DFT results

According to HISS, one N atom replacing one O atom in a-InGaZnO4 cooled at a rate of 3 K ps⁻¹ (at an O site with original In–O bond lengths of 2.06, 2.09 and 2.10 Å) (remark: a learned potential made the glass; not checked against measurements, and a related check on crystals missed; a single hole may be bound too weakly; one site in one model) has an effective correlation energy U of 1.21 eV.
At the HSE06 on r²SCAN+rVV10 geometries level, a 5-layer stack of WSe2 in AbA CaC AcA BaB AbA stacking (site letters run upward through the stack, cations lowercase and anions uppercase) (remark: not checked against measurements) shows a theoretical energy band gap of 1.62 eV.